formula & space group & method & result \\
\hline
Ba1 Cl8 Mo1 Tl2 & P2/m & HSE06 & computed band gap 1.15 eV \\
La6Co13In & I4/mcm & r²SCAN & La 5d orbital occupancy per atom 2.3; centroid of the occupied La 5d PDOS (E$_{F}$ = 0) -1.58 eV; La 4f orbital occupancy per atom 0.2; centroid of the occupied La 4f PDOS (E$_{F}$ = 0) -1.14 eV; Co 3d orbital occupancy per atom 7.7; centroid of the occupied Co 3d PDOS (E$_{F}$ = 0) -2.64 eV \\
TlSn2Cl5 & I4/mcm & r2SCAN+rVV10 shifted to the HSE06 gap & photon energy at which the direct absorption coefficient reaches 1 μm⁻¹ 3.83 eV; computed energy difference ΔE (absorption onset minus band gap) 0.08 eV; photon energy at which the direct absorption coefficient reaches 10 μm⁻¹ 3.88 eV; α$_{dir}$(589 nm) 0.00 per μm; ideal solar cell efficiency η (thickness L = 0.5 μm, direct absorption) 0.2 % \\
Ag2 Hf1 O6 Te1 & R3 & r2SCAN + spin-orbit coupling & valence-band spin splitting Δ$_{v}$ 20 meV; SOC-induced conduction-band spin splitting 0.00 meV \\
As1 K1 Mg1 & P4/nmm & GW (G₀W₀@r2SCAN) & computed smallest direct gap 2.55 eV; Z$_{VBM}$ 0.76; quasiparticle renormalization factor Z at the CBM 0.79; computed SOC-corrected band gap 2.43 eV; computed smallest direct gap including spin–orbit coupling (SOC) 2.47 eV \\
Ca2 In1 Pt2 & Immm & r²SCAN & electric field gradient V$_{zz}$ at Ca -2.13 ×10²¹ V/m²; (V$_{xx}$ − V$_{yy}$)/V$_{zz}$ at the Ca site 0.54; magnitude of the Ca quadrupole coupling constant 2.10 MHz; highest Ca NQR frequency 0.437 MHz; electric field gradient V$_{zz}$ at In 23.2 ×10²¹ V/m²; (V$_{xx}$ − V$_{yy}$)/V$_{zz}$ at the In site 0.38 \\
K1 O8 Sb1 V2 & Pnma & r²SCAN & magnitude of the Sb quadrupole coupling constant 11.6 MHz; highest Sb NQR frequency 3.49 MHz \\
Am2 Be2 O7 Si1 & P$\bar{4}$2$_{1}$m & r2SCAN shifted to the HSE06 gap & refractive index n (λ → ∞) 1.87; high-frequency dielectric constant 3.50; refractive index at 589 nm 1.91; birefringence Δn at long wavelengths 0.068; Δn(589 nm) 0.088; Abbe number V$_{d}$ 28 \\
B4 Nb1 Ti3 & Amm2 & r²SCAN & electric field gradient V$_{zz}$ at Nb -3.87 ×10²¹ V/m²; (V$_{xx}$ − V$_{yy}$)/V$_{zz}$ at the Nb site 0.96; magnitude of the Nb quadrupole coupling constant 29.9 MHz; highest Nb NQR frequency 4.60 MHz \\
Bi2 Co1 Zr4 & I4/mcm & r²SCAN & bulk modulus K 85 GPa \\
CsLa(SO4)2 & P21/c & r²SCAN & shortest S–O bond length 1.47 angstrom; shortest La–O bond length 2.48 angstrom; shortest Cs–O bond length 3.20 angstrom \\
Al2 Li3 O6 V1 & C2/m & HSE06 & largest unsigned sphere-projected magnetic moment among vanadium sites 1.54 Bohr magnetons \\
Al2 Ga2 La1 & I4/mmm & r²SCAN & shortest Ga–Ga bond length 2.54 angstrom; shortest Ga–Al bond length 2.62 angstrom; shortest La–Ga bond length 3.27 angstrom \\
Ag3 F7 Ni2 & I4/mmm & r2SCAN+U & rate of change of the band gap with pressure -3.5 meV/GPa; computed slope of E$_{g}$ versus the natural logarithm of volume 0.31 eV; computed volume deformation potential of the minimum direct band gap 0.15 eV; fractional change in magnetic moment per fractional change in volume 0.05; B 90.8 GPa \\
Cs3Rb2KF6 & C2/m & r²SCAN & shortest K–F bond length 2.74 angstrom; shortest Rb–F bond length 2.83 angstrom; shortest Cs–F bond length 2.95 angstrom \\
Ga16 Hf6 Ni7 & Fm$\bar{3}$m & r²SCAN & C11 227 GPa; C12 102 GPa; C44 81.1 GPa \\